Formula & Space group & Theory & Electron band mass [mₑ] \\
\hline
H₃Mn₂Mo₂NaO₁₀ & C2/m & r²SCAN+U & 10.00 \\
Ca₁₁Fe₂N₁₀ & Cm & r²SCAN & 3.30 \\